{"formula": "V₃Ru₅", "sg": "#55", "case": "Mo atom occupying a vanadium lattice site (8-fold site), 1 of 12 replaced", "xc": "MACE-MPA-0 (machine-learned potential)", "energy of substitution [eV]": 1.04}
{"formula": "Mn2NiO8", "case": "Ru substituting for Mn in a sheet, 1 in 6", "xc": "GAM", "remark": "doubtful: it includes the strain energy of another functional's geometry", "energy of substitution [eV]": 0.77}
{"formula": "ordered Ga₀.₅Al₀.₅P₀.₅Sb₀.₅", "sg": "#6", "case": "Sn atom occupying an Al lattice site (site 1 of 3), 1 of 12 replaced", "xc": "r²SCAN", "energy of substitution [eV]": 1.84}
{"formula": "LiBaP", "sg": "#187", "case": "La atom occupying a Ba lattice site, 1 of 8 replaced", "xc": "GGA-PBEsol", "energy of substitution [eV]": 0.02}
{"formula": "La₂Cu₂P₃", "sg": "#2", "case": "S atom occupying a P lattice site (8-fold site), 1 of 12 replaced", "xc": "PET-OMAD-S (machine-learned potential)", "energy of substitution [eV]": -1.03}
{"formula": "ordered In₀.₇₅Al₀.₂₅As₀.₅Sb₀.₅", "sg": "#160", "case": "Ge atom occupying an In lattice site (next to 1 As and 3 Sb), 1 of 12 replaced", "xc": "GGA-PBEsol", "remark": "doubtful", "energy of substitution [eV]": 0.57}
{"formula": "Sc₂NbPt₉", "sg": "#123", "case": "Ni atom occupying a Pt lattice site (site 2 of 4), 1 of 18 replaced", "xc": "r²SCAN", "energy of substitution [eV]": 0.84}
{"formula": "kesterite copper zinc germanium sulfide", "case": "Si atom occupying a Ge lattice site, 1 of 4 replaced", "xc": "GGA-PBEsol", "energy of substitution [eV]": -0.82}
{"formula": "rock-salt calcium oxide", "case": "Sr atom occupying a Ca lattice site, 1 of 27 replaced", "xc": "BLYP", "remark": "doubtful: it includes the strain energy of another functional's geometry", "energy of substitution [eV]": 0.69}
{"formula": "Sc2Pd", "sg": "Fd-3m", "case": "Co substituting for Pd, 1 in 8", "xc": "PET-OMat-S (machine-learned potential)", "energy of substitution [eV]": 1.24}
{"formula": "Ta2Pt3S2Se8", "sg": "P-1", "case": "Bi substituting for Ta, 1 in 4", "xc": "r²SCAN+D3(BJ)", "energy of substitution [eV]": 2.54}
{"formula": "CaNiSi₂", "sg": "#15", "case": "Pb atom occupying a Si lattice site (4-fold site), 1 of 16 replaced", "xc": "DFT-LDA", "remark": "doubtful: it includes the strain energy of another functional's geometry", "energy of substitution [eV]": 1.75}
{"formula": "tetragonal perovskite strontium hafnate", "case": "Cd atom occupying a Sr lattice site, 1 of 8 replaced", "xc": "DFT-LDA", "remark": "doubtful: it includes the strain energy of another functional's geometry", "energy of substitution [eV]": 5.10}
{"formula": "Nb₃B₄", "sg": "#12", "case": "Al atom occupying a B lattice site (3-fold site), 1 of 20 replaced", "xc": "HSE", "energy of substitution [eV]": 3.55}
{"formula": "orthorhombic copper(II) selenide", "case": "P atom occupying a Se lattice site (4-fold site), 1 of 18 replaced", "xc": "DFT-LDA", "remark": "doubtful: it includes the strain energy of another functional's geometry", "energy of substitution [eV]": 0.52}
{"formula": "ordered Sn₀.₅Ge₀.₅Te", "sg": "#6", "case": "Pb atom occupying a Ge lattice site (site 2 of 2), 1 of 8 replaced", "xc": "vdW-DF-cx", "remark": "doubtful: it includes the strain energy of another functional's geometry", "energy of substitution [eV]": -0.52}
{"formula": "spinel GeCu₂O₄", "case": "Si atom occupying a Ge lattice site, 1 of 4 replaced", "xc": "GGA-PBEsol", "remark": "doubtful: it relaxed to a cell whose proportions differ from the given one's by over 8%", "energy of substitution [eV]": -3.13}
{"formula": "Hf₃Ta₂NbN₆", "sg": "#156", "case": "C atom occupying a N lattice site (site 4 of 6), 1 of 24 replaced", "xc": "SCAN+rVV10", "remark": "doubtful: it includes the strain energy of another functional's geometry", "energy of substitution [eV]": 1.55}
{"formula": "akimotoite (magnesium metasilicate)", "case": "Sb atom occupying a Si lattice site, 1 of 8 replaced", "xc": "r²SCAN", "remark": "doubtful", "energy of substitution [eV]": 7.05}
{"formula": "CuCo₂Te₄", "sg": "#141", "case": "Br atom occupying a Te lattice site, 1 of 16 replaced", "xc": "GGA-PBEsol", "energy of substitution [eV]": 0.26}
{"formula": "ilmenite cadmium metastannate", "case": "Ru atom occupying a Cd lattice site, 1 of 8 replaced", "xc": "r²SCAN", "energy of substitution [eV]": 2.98}
{"formula": "Y₄AgSeS₂", "sg": "#10", "case": "Br atom occupying a S lattice site (site 2 of 2), 1 of 8 replaced", "xc": "GGA-PBEsol", "energy of substitution [eV]": 2.17}
{"formula": "Hg5O4Br2", "sg": "Ibam", "case": "In substituting for Hg (site 1 of 3), 1 in 20", "xc": "r²SCAN", "remark": "doubtful: two programs disagree under PBEsol", "energy of substitution [eV]": -2.56}
{"formula": "Al₇P₃As₄", "sg": "#160", "case": "Ge atom occupying an Al lattice site (site 2 of 7), 1 of 21 replaced", "xc": "optB88-vdW", "remark": "doubtful: it includes the strain energy of another functional's geometry", "energy of substitution [eV]": 2.20}